Computed values

Task: estimate the DFT-r2SCAN result for IrPTe (Pmn2$_1$).
Answer: softest optical mode frequency at q = 0 (negative if unstable) 104.4 cm⁻¹, average lattice thermal conductivity at 300 K 42.45 W m⁻¹ K⁻¹ and lattice thermal conductivity (κ$_{xx}$ + κ$_{yy}$ + κ$_{zz}$)/3 at 300 K with one isotope per element 45.43 W m⁻¹ K⁻¹

Task: estimate the rVV10 result for SnGeO2 (P4/nmm) (+2% uniaxial strain along [100], other dimensions held).
Answer: softest optical mode frequency at q = 0 (negative if unstable) -113.1 cm⁻¹

Q: What does DFT-PBEsol give for Zr2Pd2Ag2InAl (P-4m2)?
A: The softest optical mode frequency at q = 0 (negative if unstable) is 34.26 cm⁻¹, the e-ph resistivity at 300 K (I ∥ ab) is 39.52 μΩ·cm, the 300 K lattice-scattering resistivity along c is 46.49 μΩ·cm, the electron-phonon coupling strength λ is 0.458 and the electron mean free path (EMFP) at 300 K is 4.799 nm.

Q: What does DFT-PBEsol give for AsAu$_2$Cs$_3$KP (Pm) (ε$_{biax}$ = +2% in the (001) plane, all other strains zero)?
A: The softest optical mode frequency at q = 0 (negative if unstable) is 31.42 cm⁻¹.

Q: What does HISS give for kesterite Ag$_2$S$_4$SiZn (+1.6% [110] uniaxial strain)?
A: The softest optical mode frequency at q = 0 (negative if unstable) is 40.11 cm⁻¹.

Task: estimate the DFT-HSE06 result for BaCu2As2 (P4/mmm) (on the lattice of BaPd2As2).
Answer: softest optical mode frequency at q = 0 (negative if unstable) 68.19 cm⁻¹

Q: What does PET-OMAD-S (machine-learned potential) give for AlIrMo$_4$Nb$_2$ (Pm)?
A: The softest optical mode frequency at q = 0 (negative if unstable) is 104.2 cm⁻¹.

Q: What does DFT-r2SCAN give for Ge$_5$La (Immm) ((100) plane strained biaxially by +0.75%)?
A: The softest optical mode frequency at q = 0 (negative if unstable) is 72.91 cm⁻¹.